Calculated properties

crystal  case  theory  remark  log10 of the net rate per site in s⁻¹, ignoring competing reactions (150 °C)  log10 of the net rate per site in s⁻¹, ignoring competing reactions (250 °C)  log10 of the net rate per site in s⁻¹, ignoring competing reactions (350 °C)  log10 of the net rate per site in s⁻¹, ignoring competing reactions (450 °C)
amorphous HfO₂ with 6.7 OH/nm²  reaction C7H8N* + H* → toluidine at a full inhibitor layer of p-toluidine (bound by toluidine + OH* → C7H8N* + H2O; 4.2 per nm²), 1.19 nm² cell  transition-state theory on r²SCAN+rVV10  this method missed its lab check on layers' densities and losses; one patch of a glass that a learned potential made  1.5  4.9  7.1  8.6